Within WC, Hf4TiV (Amm2) (remark: doubtful: it includes the strain energy of another functional's geometry) is found to have a formation energy of 0.1 eV atom⁻¹. CaCrH6 (R-3) was studied in r²SCAN+SOC, where its D(E) averaged from about 0.2 eV below to about 0.2 eV above E_F equals 0.128 states/eV per atom, its maximum site-projected spin moment equals 2.932 Bohr magnetons and its largest absolute orbital contribution to an atom's magnetic moment equals 0.010 Bohr magnetons. Within PBEsol+SOC, Pd6CoAl2 (Fmmm) (remark: not the ground state) is found to have a D(E) averaged from about 0.2 eV below to about 0.2 eV above E_F of 0.856 states/eV per atom, a maximum site-projected spin moment of 1.778 Bohr magnetons and a largest absolute orbital contribution to an atom's magnetic moment of 0.193 Bohr magnetons. Sr2RuFeO6 (C2/m) (uniaxial strain ε = -0.5% along [100]) was studied in HSE06, where its maximum site-projected spin moment equals 4.140 Bohr magnetons, its strain energy equals 0.233 meV/atom and its applied uniaxial stress (σ > 0 for tension) equals -1.248 GPa. Within PBEsol, Sr2GeO4 (Fddd) (+0.8% uniaxial strain along [100]) is found to have an average volume per atom of 16 Å^3/atom. Within mBJ, ordered CdSe0.75Te0.25 (Cm) (-1.2% isotropic strain within the (100) plane) is found to have a directionally averaged hole effective mass (harmonic mean) of 0.437 mₑ. Within r²SCAN+rVV10, MoTi2SSe5 (P3m1) is found to have an average volume per atom of 21 Å^3/atom. GaAl4AsSb4 (Imm2) (under an applied pressure of 1 GPa) was studied in HSE06, where its calculated smallest valence-to-conduction band gap at the same k-point equals 1.367 eV.